* WRe₂S₆ (tungsten rhenium sulfide), 2D sheet: GGA-PBEsol (remark: doubtful: differences from other cells or methods may come from unequal k-meshes, smearings or other settings) electron work function 4.12 eV
* Cd₄Se₃Te in P4/mmm, antimony at the tellurium position, 1 in every 4 substituted: MACE-MPA-0 (machine-learned potential) substitution energy E_sub 0.86 eV